First-principles data

* Hf3PtCu2Zn3 [P31m, No. 157], neutral point defect Cu_Hf, periodic cell with 27 atoms: r2SCAN density of states within about 0.4 eV of the Fermi level 0.603 states/eV per atom
* PrNiZn [P-62m, No. 189]: PBEsol density of states within about 0.4 eV of the Fermi level 2.568 states/eV per atom, spin polarisation near the Fermi level 70.17 %, largest spin moment on one atom 1.901 μB
* Hf5CuSb3 [P63/mcm, No. 193], point defect Si_Sb, sublattice concentration 1/12: BEEF-vdW density of states within about 0.4 eV of the Fermi level 0.583 states/eV per atom
* Ag4Zn [C2/m, No. 12], point defect Au_Ag (next to 8 Ag and 4 Zn), sublattice concentration 1/28: r²SCAN+SOC density of states within about 0.4 eV of the Fermi level 0.251 states/eV per atom
* B2 NiAl: optB88-vdW density of states within about 0.4 eV of the Fermi level 0.433 states/eV per atom
* Sn3GeSi10 [Cm]: HSE06 (remark: doubtful: the average over energy may be far from the value at the Fermi level itself, and can even change the other way) density of states within about 0.4 eV of the Fermi level 0.049 states/eV per atom
* TiNbCSn [P-3m1], neutral C vacancy (next to 6 Nb), 32-atom cell: GAM density of states within about 0.4 eV of the Fermi level 0.505 states/eV per atom
* TiRu4NiAl2 [R-3m, No. 166], neutral point defect Va_Al, periodic cell with 32 atoms: HSE06 density of states within about 0.4 eV of the Fermi level 0.601 states/eV per atom
* α-WP2, point defect Nb_W, sublattice concentration 1/12: HISS density of states within about 0.4 eV of the Fermi level 0.216 states/eV per atom
* Zr4RhGe [I422, No. 97], point defect Hf_Zr, sublattice concentration 1/16: PBEsol density of states within about 0.4 eV of the Fermi level 0.975 states/eV per atom
* Ca5As3 [P63/mcm], Si substituting for As, 16.7% Si: PBEsol density of states within about 0.4 eV of the Fermi level 0.262 states/eV per atom
* Ti12AgZn3 [P4/mmm, No. 123], neutral point defect Va_Zn (site 2 of 2), periodic cell with 32 atoms: r²SCAN+SOC density of states within about 0.4 eV of the Fermi level 1.339 states/eV per atom
* LaAu5 [P6/mmm, No. 191], point defect Ba_La, sublattice concentration 1/6: HSE06 density of states within about 0.4 eV of the Fermi level 0.403 states/eV per atom
* Ir3RuO8 [R-3, No. 148]: PBEsol (remark: doubtful: the average over energy may be far from the value at the Fermi level itself, and can even change the other way) density of states within about 0.4 eV of the Fermi level 0.603 states/eV per atom
* HfTiNi2Ge4 [P4mm, No. 99], neutral point defect Ti_i, periodic cell with 32 atoms: HSE06 density of states within about 0.4 eV of the Fermi level 0.473 states/eV per atom
* ZrTi3V2C6 [C2/m, No. 12]: r2SCAN density of states within about 0.4 eV of the Fermi level 0.347 states/eV per atom
* Ba3MgAg2 [P4/mmm, No. 123]: HSE06 density of states within about 0.4 eV of the Fermi level 0.805 states/eV per atom
* Sr3CaAu2Zn6 [Pm]: r2SCAN density of states within about 0.4 eV of the Fermi level 0.574 states/eV per atom
* SrAgO2 [P4/mmm, No. 123], neutral point defect H_i, periodic cell with 32 atoms: HSE06 density of states within about 0.4 eV of the Fermi level 0.098 states/eV per atom
* Ca2Pd3Al4Ge [P-4m2, No. 115], point defect Si_Al (site 3 of 3), dopant: Si, 12.5%: GAM density of states within about 0.4 eV of the Fermi level 0.438 states/eV per atom
* Y4Ir7Ge6 [Im-3m], Sn substituting for Ge, 16.7% Sn: r²SCAN+SOC density of states within about 0.4 eV of the Fermi level 0.353 states/eV per atom
* Hf6ZnGa2 [P-62m], neutral Hf-on-Ga antisite, 27-atom cell: r2SCAN density of states within about 0.4 eV of the Fermi level 0.772 states/eV per atom
* γ-Nb4N3 [I4/mmm, No. 139], point defect Ag_Nb (5-fold site), sublattice concentration 1/20: HSE06 density of states within about 0.4 eV of the Fermi level 0.307 states/eV per atom
* ZrAuZn4 [P6/mmm, No. 191], point defect Hf_Zr, sublattice concentration 1/6: r2SCAN density of states within about 0.4 eV of the Fermi level 0.368 states/eV per atom
* Pd2AuSn4 [R-3m, No. 166]: HSE06 density of states within about 0.4 eV of the Fermi level 0.304 states/eV per atom
* NiIn2Te4 [I-4, No. 82], point defect Pt_Ni, sublattice concentration 1/5: AM05 density of states within about 0.4 eV of the Fermi level 0.713 states/eV per atom
* FeSi2 [P4/mmm, No. 123], point defect Nb_Si, sublattice concentration 1/16: mBEEF density of states within about 0.4 eV of the Fermi level 0.384 states/eV per atom
* Ta4Nb3VC8 [P2/m, No. 10], neutral point defect O_i, periodic cell with 32 atoms: r2SCAN density of states within about 0.4 eV of the Fermi level 0.333 states/eV per atom
* Nb3Mo3PtAl [R3, No. 146], point defect Zn_Al, sublattice concentration 1/4: r2SCAN density of states within about 0.4 eV of the Fermi level 1.016 states/eV per atom
* NbMo3Se8 [P-6m2, No. 187], point defect As_Se (site 2 of 4), sublattice concentration 1/24: LDA density of states within about 0.4 eV of the Fermi level 0.355 states/eV per atom
* antiperovskite Ti3TlC: r2SCAN density of states within about 0.4 eV of the Fermi level 0.741 states/eV per atom, shear modulus (Hill average) 87.65 GPa, Young's modulus (Hill average) 221.8 GPa, elastic constant C11 296.4 GPa, elastic constant C12 87.90 GPa, elastic constant C44 78.03 GPa
* tetragonal MoGe2, point defect Au_Mo, sublattice concentration 1/16: HSE06 density of states within about 0.4 eV of the Fermi level 0.154 states/eV per atom